DFT results

Task: estimate the DFT (PBE) result for sulfur replacing arsenic (SAs) in CuAu-I ordered InGaAs2 (1 out of 16).
Answer: lattice constant a 4.223 Å, lattice constant c 5.994 Å, mean distance from the doped site to its 4 nearest neighbours 2.610 Å and change in volume per atom 0.326 %